Calculations on NbRuIrCo intermetallic (Pmmm) with r2SCAN meta-GGA (remark: without LO-TO splitting) yield a highest-frequency Γ mode without LO–TO splitting of 207 cm⁻¹.